Simulation summary

According to LDA, tetragonal Cs3BrI2 [P4/mmm] ((001) in-plane biaxial strain of +1.5%) has an atomic volume of 41.7 Å³/atom.

According to SevenNet-0 (machine-learned potential), BaInO2I [Cmcm] (remark: without LO-TO splitting) has a top zone-centre optical mode of 494 1/cm.

At the r2SCAN level, monoclinic Cu2GaAlO4 [C2/m] (remark: doubtful) shows a mh* (harmonic average over directions) of 2.343 m_e.

At the PBE level, AlGaBi2 [P4/mmm] (remark: doubtful) shows a ⟨vF⟩ of 8.239 10⁵ m/s.

According to SevenNet-0 (machine-learned potential), Co2PtMn [Pmmm] (remark: not the ground state; doubtful: it relaxed to a cell whose proportions differ from the given one's by over 8%; without LO-TO splitting) has a top zone-centre optical mode of 229 1/cm.

At the SevenNet-0 (machine-learned potential) level, orthorhombic Mg2AsO5 [Pnnm] (-3% uniaxial deformation along [010], cell otherwise fixed) shows a ΔE vs. the undeformed cell of 3.935 meV per atom and a uniaxial tensile stress (negative in compression) of -3.096 GPa.

At the LDA level, NiCu [C2/m] (-1.2% uniaxial strain along [010]) shows a ⟨vF⟩ of 2.439 10⁵ m/s, a ΔE vs. the undeformed cell of 1.218 meV per atom and a uniaxial tensile stress (negative in compression) of -2.978 GPa.

According to WC, rhombohedral PdAu [R-3m] ((10-10) in-plane biaxial strain of -1%) has a density of states N(E) averaged over approximately EF ± 0.2 eV of 0.653 states/eV per atom and a ⟨vF⟩ of 5.083 10⁵ m/s.

At the PBE level, fluorite-type NiSi2 (-2.25% uniaxial deformation along [110], cell otherwise fixed) shows an avg. NN distance rNN of 2.332 angstrom, a smallest first-neighbour distance of silicon of 2.332 angstrom and a longest Si bond length in the first coordination shell of 2.347 angstrom.

At the LAK level, orthorhombic GaAl5N6 [Amm2] shows a mh* (harmonic average over directions) of 0.543 m_e.

According to PBE, CaFeO2 [P4/mmm] (on the lattice of CaCuO2) has a net magnetization of 0.74 μB per atom.

At the PBE+D3(BJ) level, monoclinic CaCdCl4 [P2/m] (remark: without LO-TO splitting) shows a top zone-centre optical mode of 262 1/cm.

According to PBEsol, monoclinic Rb2N2O3Se2S [Pm] has a smallest first-neighbour distance of nitrogen of 1.243 angstrom and a longest N bond length in the first coordination shell of 1.250 angstrom.

At the PBE+D3(BJ) level, hexagonal TaMo3S8 [P-6m2] (+1.5% uniaxial strain parallel to [0001]) shows a density of states N(E) averaged over approximately EF ± 0.4 eV of 0.173 states/eV per atom, a ΔE vs. the undeformed cell of 0.718 meV per atom and a uniaxial tensile stress (negative in compression) of 0.852 GPa.

According to PBEsol, SiSn [P3m1] (-0.5% biaxial strain in the (0001) plane) has a ΔE vs. the undeformed cell of 0.736 meV per atom and an average in-plane normal stress (+ tensile, − compressive) of -0.745 GPa.

According to PET-OMat-S (machine-learned potential), MgZn2Se3 [Imm2] (+1.5% uniaxial strain along [001]) has an atomic volume of 24.8 Å³/atom.

According to PBEsol, MnPtNi6 [Fm-3m] (+2.4% biaxial strain in the (111) plane) has an atomic volume of 11.7 Å³/atom.

According to PBE, tetragonal BaSrTi2O6 [P4/mmm] (remark: doubtful: it includes the strain energy of another functional's geometry) has a ΔHf of -3.08 eV/atom.

At the optB88-vdW level, tetragonal MgGeO2 [P4mm] (under 1.5 GPa) shows a theoretical min. direct gap of 1.714 eV.

At the vdW-DF-C09 level, rhombohedral LaScB2O6 [R-3] (-0.75% uniaxial strain parallel to [11-20]) shows an atomic volume of 11.6 Å³/atom.

According to PET-OMAD-S (machine-learned potential), monoclinic Ge11Si [Cm] ((010) in-plane biaxial strain of -0.5%) has a ΔE vs. the undeformed cell of 0.493 meV per atom and an average in-plane normal stress (+ tensile, − compressive) of -0.710 GPa.

According to PBEsol, Cr3Ta3C4 [P-3m1] (at 5 GPa) has a theoretical energy gap of 0.00 eV.

According to EAM (force field), trigonal CoNiCu [P3m1] (-1.6% uniaxial strain parallel to [11-20]) has a ΔE vs. the undeformed cell of 1.895 meV per atom and a uniaxial tensile stress (negative in compression) of -3.486 GPa.

According to PBE, tetragonal ordered Ge2.5Si0.5N4 [I-4] (remark: doubtful: it includes the strain energy of another functional's geometry) has a ΔHf of -0.14 eV/atom.

At the r2SCAN+D3(BJ) level, monoclinic ordered MoSe1.75Te0.25 [Cm] (+1% uniaxial strain parallel to [001]) (remark: doubtful) shows a CBM effective mass of 0.60 m_e.

At the TPSS level, orthorhombic MgSiAs2 [Pna2_1] shows a CBM effective mass of 0.39 m_e.

According to revPBE, cubic TiCl2 [Fm-3m] has a largest local spin magnetic moment μ_spin of 1.430 μ_B.

According to PBE+D3(BJ), hexagonal InS [P6_3/mmc] has a theoretical energy gap of 0.81 eV. Experiment gives InS (β, orthorhombic, Pnnm) a band gap of 2.07 eV (indirect).

According to PW91, hexagonal MoReTe4 [P-6m2] has a density of states N(E) averaged over approximately EF ± 0.2 eV of 0.532 states/eV per atom, a spin polarization near EF of 35.39 % and a largest local spin magnetic moment μ_spin of 0.651 μ_B.

At the PET-OMAD-S (machine-learned potential) level, tetragonal Li2BaI4 [P-42m] shows a lowest zone-center optical phonon frequency (negative if imaginary) of 25.35 1/cm.

At the PET-OMat-S (machine-learned potential) level, tetragonal Pt4AgZnIn2 [P4/mmm] shows an atomic volume of 16.7 Å³/atom.

According to HSE06@PBE, monoclinic B6N5As [Cm] has a theoretical energy gap of 1.43 eV.